Crystal & Space group & Functional & Result \\
\hline
monoclinic HfCaLi$_2$Se$_4$ & P2/m & DFT-r2SCAN & atomic volume 22.0 Å^3/atom \\
tetragonal Si$_2$H$_2$S$_3$ & P$\bar{4}$2$_1$c & r²SCAN+SOC & spin-splitting energy ΔE (VB) 0.00 meV; spin-splitting energy ΔE (CB) 0.00 meV \\
hexagonal YTlSeS & P$\bar{6}$m2 & r²SCAN+rVV10 & shortest Y–S distance 2.76 Å; shortest Y–Se distance 2.85 Å; shortest Tl–S distance 3.23 Å; shortest Tl–Se distance 3.28 Å \\
cubic Cr$_2$LiS$_4$ & Fd$\bar{3}$m & DFT-r2SCAN & on-site magnetic moment m_Cr 2.67 Bohr magnetons; on-site magnetic moment m_S -0.19 Bohr magnetons \\
orthorhombic WCoTeO$_6$ & P2$_1$2$_1$2 & r²SCAN+U+rVV10 & elastic constant C$_{11}$ 188 GPa; elastic constant C$_{12}$ 86.0 GPa; elastic constant C$_{13}$ 36.2 GPa; elastic constant C$_{22}$ 171 GPa; elastic constant C$_{23}$ 19.0 GPa; elastic constant C$_{33}$ 98.2 GPa \\
monoclinic La$_2$GeRuO$_8$ & C2 & DFT-r2SCAN & Curie-Weiss temperature θ$_{CW}$ -75 K \\
BaPaZnP3 & P21/m & r²SCAN+rVV10 & average Bader volume per Ba atom 27.7 Å^3; average Bader volume per Pa atom 20.2 Å^3; average Bader volume per Zn atom 13.6 Å^3; average Bader volume per P atom 30.9 Å^3 \\
Zr7In & Fm-3m & DFT-r2SCAN & DOS at the Fermi level 1.22 per eV per atom \\
tetragonal Ga$_4$Ir$_4$Ni$_5$ & I4/m & DFT-r2SCAN & average Bader charge of Ni -0.04 e; average Bader charge of Ir -0.58 e; average Bader charge of Ga 0.63 e \\
orthorhombic Pd$_5$Ir & Cmmm & DFT-r2SCAN & real part ε$_1$ of the complex permittivity for 633 nm light -23; imaginary part of the relative permittivity at 633 nm 24 \\
orthorhombic Pd$_4$La$_2$SrAs$_4$ & Pmmm & DFT-r2SCAN & As 4s PDOS per atom integrated over occupied states 1.6; centre of gravity of the occupied As 4s states with respect to the Fermi energy -11.63 eV; As 4p PDOS per atom integrated over occupied states 3.8; centre of gravity of the occupied As 4p states with respect to the Fermi energy -3.59 eV \\
tetragonal CrMo$_5$Si$_2$ & P$\bar{4}$m2 & DFT-r2SCAN & shortest Mo–Cr distance 2.39 Å; NN Mo–Mo separation 2.42 Å; shortest Mo–Si distance 2.65 Å \\